{"formula": "tetragonal CsAsTe2", "sg": "P4/mbm", "xc": "PET-MAD-S 1.6 (machine-learned potential)", "lowest zone-center optical phonon frequency (negative if imaginary) [cm⁻¹]": -112.8}
{"formula": "cubic Al4AsSb3", "sg": "P-43m", "xc": "r2SCAN", "lowest zone-center optical phonon frequency (negative if imaginary) [cm⁻¹]": 75.64}